Simulation summary

Task: estimate the MS0 result for BaSrCuO2Se in I4/mmm, tetragonal ((001) in-plane biaxial strain of +1.5%).
Answer: theoretical band gap 0.00 eV

Task: estimate the HSEsol result for NbHfAl in Imma, orthorhombic.
Answer: theoretical band gap 0.00 eV

Task: estimate the HSE result for Hf2GaN in P6_3/mmc, hexagonal (+1.5% strain along [1-100], no Poisson relaxation).
Answer: theoretical band gap 0.00 eV

Task: estimate the r²SCAN result for Ca4SbCl5 in Immm.
Answer: theoretical band gap 1.60 eV

Q: What does HSE give for ordered Sr0.5Ca0.5AgGa in P-3m1, trigonal?
A: The theoretical band gap is 0.00 eV.

Q: What does HISS give for hexagonal Pd2Ge ((0001) in-plane biaxial strain of +2%)?
A: The theoretical band gap is 0.00 eV.

Q: What does r2SCAN-L give for CsNbCl6 in R-3, rhombohedral (under 2 GPa pressure)?
A: The theoretical band gap is 2.29 eV.

Task: estimate the GGA-PBEsol result for RuCuP in F-43m, cubic (using the RuPdP cell parameters).
Answer: theoretical band gap 0.00 eV